- SrSb$_2$Se$_4$ (space group Cmcm): r²SCAN+rVV10 mean Bader charge (Sr) 1.52 e, mean Bader charge (Sb) 1.07 e, mean Bader charge (Se) -0.92 e